- ScHf<sub>5</sub>CuTe<sub>2</sub> [Amm2, orthorhombic]: r²SCAN+rVV10 K<sub>0</sub> 121 GPa
- Y<sub>2</sub>AlTe<sub>2</sub>Cl<sub>5</sub> [C2/m, monoclinic]: r²SCAN K<sub>0</sub> 10 GPa